DFT results

surface-bound CH₃C(CH)CH₂ on (101̄1)-oriented hexagonal MoSi₂ with silicon termination was studied in rev-vdW-DF2, where its net Bader charge on the adsorbate equals -1.27 e, its work function change on adsorption (one adsorbate per 1.07 nm²) equals -0.70 eV and its highest harmonic wavenumber of the adsorbate equals 3023 cm-1.
The reaction SnH4(g) + H* → SnH3* + H2(g) (exchange with a surface group; the two bonds swap partners) at a surface Ge atom next to Ge on H-covered Si(001)-2×1 (2.36 nm² cell) was studied in r2SCAN+rVV10 (remark: not checked against measurements), where its adsorption energy before reaction (negative if bound) equals -0.22 eV, its reaction energy (from the separated reactants to the separated products) equals -0.65 eV, its reaction energy (from the separated reactants to the adsorbed products, before desorption) equals -0.69 eV and its desorption energy of the gaseous product equals 0.04 eV.
Within rev-vdW-DF2, the reaction CH3NC* + O* → CH2NC* + OH* on Mo(110) is found to have a C-H distance in the transition state (breaking bond) of 1.59 Å, a H-O distance in the transition state (forming bond) of 1.11 Å, a magnitude of the transition state's imaginary frequency (rigid slab) of 794 cm-1, a net Bader charge on the adsorbate in the transition state of -1.74 e and a zero-point correction to the forward barrier of -0.13 eV.
Within PBE0-D3(BJ)//ωB97X-D3(BJ), gaseous Si(iPr)3 (name: triisopropylsilicon) (remark: not checked against measurements) is found to have a vertical ionization energy of 6.87 eV, an adiabatic ionization energy of 5.87 eV, a vertical electron affinity of 0.35 eV and an anion vertical detachment energy of 1.40 eV.
Within r2SCAN+rVV10//rev-vdW-DF2, AlH(CH₃)₂Br/Al₃Sc(111) with mixed Al/Sc termination (remark: the same calculation in rev-vdW-DF2 missed its lab check; some starts fell apart, so it may be short-lived) is found to have a formation energy (against Al(s), HBr(g), CH4(g) and H2(g)) of -1.54 eV.
the first intermediate in the aqueous cleavage of the Si-Cl bond of SiCl2(OH)-Cl by acid hydrolysis with H3O⁺ (3 further explicit waters, etchant at 1 mol/L, associative path; at this point: adduct) was studied in ωB97M-V/SMD//B3LYP-D4, where its Si-Cl Wiberg bond order (bond to the leaving group) equals 0.82, its intrinsic atomic orbital charge on the central Si equals 1.42 e and its intrinsic atomic orbital charge on the leaving Cl equals -0.36 e.
The etch step (*O)3Ge(OH) + HF(g) → (*O)3GeF + H2O(g) (HF replacing OH; Ge in place of the reacting Si atom) on α-cristobalite SiO2(101) with 4.9 single silanols per nm² (1.63 nm² cell) was studied in transition-state theory on HSE06-D3(BJ)//r2SCAN+rVV10 with a CCSD(T) cluster correction (remark: r2SCAN+rVV10 missed its lab check on barriers), where its log10 of the rate of crossing the barrier in s⁻¹ (from the gas at 1 Torr, per free site, 25 °C) equals -6.9, its log10 of the rate of crossing the barrier in s⁻¹ (from the gas at 1 Torr, per free site, 250 °C) equals -3.0, its log10 of the rate of crossing the barrier in s⁻¹ (from the gas at 1 Torr, per free site, 600 °C) equals -0.9, its log10 of the rate constant of crossing the barrier in s⁻¹ (from the adsorbed state, 25 °C) equals -5.5, its log10 of the rate constant of crossing the barrier in s⁻¹ (from the adsorbed state, 250 °C) equals 2.2 and its log10 of the rate constant of crossing the barrier in s⁻¹ (from the adsorbed state, 600 °C) equals 6.3.
Within rev-vdW-DF2, gaseous Ti(C4H10Se)2Cl4 (C4H10Se has SMILES CC[Se]CC) (from the crystal with space group P21/c, 4 formula units per primitive cell) is found to have a dipole moment of 5.17 D, a mean Ti-Cl bond length of 2.268 Å and a mean Ti-Se bond length of 2.813 Å.
Within ωB97X-D3(BJ), gaseous GeS2⁻ (doublet, anion of: germanium disulfide) is found to have a Hirshfeld charge on the Ge atom of 0.04 e, a Hirshfeld charge on each S atom of -0.52 e, a Hirshfeld spin population on the Ge atom of 0.48 and a Hirshfeld spin population on each S atom of 0.26.
the bond scission of adsorbed CF₃C(O)CCOH that gives CF₃C(O)CCO* and H* on iridium (211) was studied in optB88-vdW//rev-vdW-DF2 (remark: the same calculation in rev-vdW-DF2 missed its lab check), where its activation barrier from the adsorbed reactant equals 0.79 eV and its energy of the transition state relative to the gas-phase reactant equals -3.43 eV.
Within LAK on r2SCAN geometries, a Ga atom (neighbours O at 1.84, 1.84 and 1.85 Å; nearest metal Ga at 2.98 Å; 1.76 Å from the defect) with the most spin in its sphere at an O vacancy (charge +1; the missing O was bonded to 2 Ga and 1 Zn; nearest metals Ga at 1.8 Å, Ga at 1.8 Å, Zn at 2.4 Å, Ga at 3.9 Å and In at 3.9 Å) in amorphous InGaZnO₄ (a-InGaZnO₄) (remark: not checked against measurements; a learned potential made the glass; the isotropic part lacks core polarization; this form is never the stable one in HSE06) is found to have an isotropic ⁶⁹Ga hyperfine coupling of 826 MHz, a principal ⁶⁹Ga hyperfine value (smallest in size) of 767 MHz, a principal ⁶⁹Ga hyperfine value (middle in size) of 773 MHz and a principal ⁶⁹Ga hyperfine value (largest in size) of 937 MHz.
Within DFT-r2SCAN, the C-H interstitial pair in CuAl₂ in I4/mcm, tetragonal (structure: θ phase, supercell: 96 sites, pair distance: 1.13 Å, shared host neighbors: 2, Al neighbors: 4 for C, 2 for H) (remark: not checked against measurements) is found to have a binding energy (positive if they attract) of -0.609 eV.
Within transition-state theory on r2SCAN+rVV10, tetrakis(ethylmethylamido)hafnium adsorbed on bare Cu(100) (1.01 nm² cell) (remark: crowded by its periodic images) is found to have a Arrhenius activation energy of molecular desorption (250 °C) of 2.16 eV, a log10 of the prefactor of molecular desorption in s⁻¹ (250 °C) of 22.7, a log10 of the rate constant of molecular desorption in s⁻¹ (150 °C) of -3.0, a log10 of the rate constant of molecular desorption in s⁻¹ (250 °C) of 1.9, a log10 of the rate constant of molecular desorption in s⁻¹ (350 °C) of 5.2 and a log10 of the rate constant of molecular desorption in s⁻¹ (450 °C) of 7.6.
Within r2SCAN+rVV10, the band of the Mo-F stretch of F bonded to Mo (one mode per cell) at the reacting site after the step MoF6 → MoF5* + F* on bare Ru(0001) (1.0 nm² cell) (remark: the product may have lower forms) is found to have a mean length of the stretching bonds of 1.843 Å and a Cartesian force constant between the bond's two atoms (along the bond) of 25.5 eV/Å².
Within r2SCAN+rVV10, Crᵢ in rhombohedral Bi₂Te₃ (remark: a lower state may be missing) is found to have a unpaired electrons (charge +3) of 3, a unpaired electrons (charge +2) of 4, a unpaired electrons (charge +1) of 5, a local moment on the Cr atom (charge +3, in its PAW sphere) of 3.10 μB, a local moment on the Cr atom (charge +2, in its PAW sphere) of 3.41 μB and a local moment on the Cr atom (charge +1, in its PAW sphere) of 3.65 μB.
the gas-phase dissociative electron attachment e⁻ + ZnMe(vinyl) → ZnMe⁻ + C2H3 was studied in CCSD(T)//ωB97X-D3(BJ) (remark: not checked against measurements), where its thermochemical threshold energy at 0 K equals 2.74 eV.
Within transition-state theory on r2SCAN+rVV10, the reaction SiH4(g) → SiH3* + H* (dissociative adsorption) at the two atoms of the upper terrace's last dimer (bare Si and bare Si) on Si(001)-(2×1):H surface with SB steps of the rebonded type, bare only at the reaction site (cell cross-section 4.73 nm² parallel to the surface) (remark: this method missed its lab check on barriers) is found to have a log10 of the rate of crossing the barrier in s⁻¹ (from the gas at 1 Torr, per free site, 400 °C) of 2.4, a log10 of the rate of crossing the barrier in s⁻¹ (from the gas at 1 Torr, per free site, 600 °C) of 2.5, a log10 of the rate of crossing the barrier in s⁻¹ (from the gas at 1 Torr, per free site, 800 °C) of 2.7, a log10 of the rate of crossing the barrier in s⁻¹ (from the gas at 1 Torr, per free site, 1000 °C) of 2.8 and a log10 of the rate constant of crossing the barrier in s⁻¹ (from the adsorbed state, 400 °C) of 9.3.
Within HSE06 on r2SCAN geometries, a Ga atom (bonded to 4 O; 3.49 Å from the defect) at interstitial H (charge +1; as a hydroxyl; nearest metals In at 2.6 Å, In at 2.7 Å, Zn at 2.9 Å, In at 3.2 Å and In at 3.3 Å) in a-In–Ga–Zn–O with cation ratio In:Ga:Zn = 4:2:3 (remark: such values missed their lab check; a learned potential made the glass) is found to have a quadrupole coupling C_Q of ⁷¹Ga of 17.3 MHz.
Within r2SCAN ΔSCF on r2SCAN+rVV10 geometries, a Mo atom (bonded to 6 F, and to Ti of the surface) of intact adsorbed MoF6 on TiN(111), with a full layer of O in the places of the next N, and H on one O in three (coverage 1.08 per nm²) (remark: not checked against measurements; an idealized termination; may be in another magnetic state; a bond of the surface opens; less sure for a transition metal in a compound) is found to have a core-level Mo 3d5/2 binding-energy shift (relative to Mo bonded to 6 F in gaseous MoF6, after adding the adsorbate-free surface's work function) of -10.91 eV, an initial-state part of the Mo 3d5/2 shift (relative to Mo bonded to 6 F in gaseous MoF6, after adding the adsorbate-free surface's work function) of -5.17 eV and a final-state (screening) part of the Mo 3d5/2 shift (relative to Mo bonded to 6 F in gaseous MoF6, after adding the adsorbate-free surface's work function) of -5.74 eV.
Within PBEsol on r2SCAN geometries, the (9,3) triple Shockley-type stacking fault on the (0001) plane of SiC in P6₃mc, hexagonal (polytype 6H (Ramsdell), Zhdanov stacking sequence running towards the Si face) (remark: not checked against measurements) is found to have a fault energy of 28.7 mJ/m².
An O atom (bonded to 3 In and 1 Ga; 3.37 Å from the defect) at interstitial H (charge -1; as a hydroxyl; nearest metals Zn at 2.6 Å, In at 2.8 Å, In at 2.9 Å, In at 3.1 Å and In at 3.1 Å) in a-In–Ga–Zn–O with cation ratio In:Ga:Zn = 5:1:3 was studied in DFT-r2SCAN (remark: not checked against measurements; a learned potential made the glass; metals trap two of the electrons, and in HSE06 such forms are almost never as stable as charge +1; includes a lasting rearrangement of the glass; without the cell's charged background, about 0.2 eV higher per unit of positive charge; with the core hole its sign may differ), where its initial-state O 1s binding-energy shift (relative to its element's mean in the defect-free film) equals -0.23 eV and its initial-state O 1s binding-energy shift (relative to the same atom without the defect) equals -0.25 eV.
gaseous Ir(CH2CHCH2)(CO)3 was studied in ωB97X-D3(BJ), where its dipole moment equals 1.85 D.
an isolated pair of neutral Sc and Sr atoms (lowest electronic state found, relative to the separate atoms) was studied in scalar-relativistic CCSD(T) (remark: not checked against measurements), where its interaction energy (1.5 Å apart) equals 21.92 eV, its interaction energy (1.6 Å apart) equals 15.60 eV, its interaction energy (1.8 Å apart) equals 8.200 eV, its interaction energy (2.6 Å apart) equals 1.250 eV and its interaction energy (3 Å apart) equals 0.634 eV.
GaAs (F-43m) with N on 3.12% of the As sites (6.9×10²⁰ cm⁻³) (periodic array of neutral dopants, at the undoped r2SCAN lattice, no spin-orbit coupling) was studied in HSE06 on r2SCAN geometries (remark: this method missed its lab check), where its calculated change in the band gap on doping (between the host-like band edges) equals -0.535 eV.